{"compound": "alpha-AlF3", "space_group": "R-3c", "system": "interstitial Mg", "method": "DD-RSH-CAM", "remark": "a further charge may be stable; a lower state may be missing; this method missed its lab check", "highest thermodynamically stable charge state [e]": 2}
{"compound": "P replacing one Se atom in isolated 1L puckered GeSe", "method": "HSE06", "lowest-energy charge state for a mid-gap Fermi level [e]": -1, "q_max (stable charge states) [e]": 0.00, "most negative stable charge state [e]": -1}
{"compound": "amorphous Ta50C25N25 with one Ta atom replaced by Au", "system": "mean over sites", "method": "RPBE on r²SCAN geometries", "remark": "not checked against measurements; a learned potential made the glass", "site-substitution energy against elemental bulk Au and Ta [eV]": 2.54}
{"compound": "hexagonal niobium disilicide", "space_group": "No. 180", "system": "Nb-site vacancy", "method": "r²SCAN", "remark": "this method missed its lab check on diffusion in compounds; a lower path may exist", "in-plane migration energy Em (⊥ c) [eV]": 4.73, "Q⊥c (formation plus migration), stoichiometric crystal at 300 °C [eV]": 7.14, "activation energy for migration along [001] [eV]": 4.73, "Q∥c (formation plus migration), stoichiometric crystal at 300 °C [eV]": 7.14}
{"compound": "isolated Sb atom on substrate-free 1T-PtSe2 single layer with a cross-layer Se vacancy pair on nearest-neighbour top and bottom sites", "method": "RPBE on r²SCAN+rVV10 geometries", "remark": "the same calculation in r2SCAN+rVV10 missed its lab check; may not be converged", "binding energy at the global-minimum site with respect to the free atom, positive if bound [eV]": 3.15, "ETS (through-sheet penetration, free atom = 0) [eV]": -1.57, "energy of the lowest-energy site referenced to the adatom on the pristine sheet [eV]": -2.73, "energy at the through-sheet saddle point with respect to an adatom on the defect-free sheet [eV]": -1.15}
{"compound": "gaseous CBrI2⁻", "system": "singlet, anion of: bromodiiodomethyl radical", "method": "ωB97X-D3(BJ)", "harmonic frequency ω_1 (of 6 modes, lowest first) [cm-1]": 105, "harmonic frequency ω_2 (of 6 modes, lowest first) [cm-1]": 117, "harmonic frequency ω_3 (of 6 modes, lowest first) [cm-1]": 158, "harmonic frequency ω_4 (of 6 modes, lowest first) [cm-1]": 434, "harmonic frequency ω_5 (of 6 modes, lowest first) [cm-1]": 507, "harmonic frequency ω_6 (of 6 modes, lowest first) [cm-1]": 519}
{"compound": "low-density amorphous InGaZnO4 (4.75 g/cm³)", "system": "In atom (neighbours O at 2.09, 2.11, 2.14, 2.14 and 2.29 Å; nearest metal Ga at 3.08 Å; 3.02 Å from the defect) at an O vacancy (charge +1; the missing O was bonded to 1 Ga and 2 Zn; nearest metals Ga at 1.8 Å, Zn at 2.6 Å, Zn at 2.8 Å, In at 3.0 Å and Ga at 3.7 Å)", "method": "LAK on r²SCAN geometries", "remark": "not checked against measurements; a learned potential made the glass; the isotropic part lacks core polarization; this form is never the stable one in HSE06", "a_iso(¹¹⁵In) [MHz]": -32.7, "¹¹⁵In hyperfine coupling tensor principal component (smallest in magnitude) [MHz]": -30.2, "¹¹⁵In HFCC (intermediate-magnitude principal component) [MHz]": -33.0, "largest-magnitude principal value of the ¹¹⁵In hyperfine tensor [MHz]": -34.9}
{"compound": "gas-phase reaction Se(OEt)2 → Se(OEt) + OEt", "method": "a collision-limit estimate on CCSD(T)//PBE0-D3(BJ)", "remark": "not checked against measurements", "log10 of an upper bound on the high-pressure rate constant in s⁻¹ at 200 °C": -6.9, "log10 of an upper bound on the high-pressure rate constant in s⁻¹ at 300 °C": -2.2, "log10 of an upper bound on the high-pressure rate constant in s⁻¹ at 400 °C": 1.2}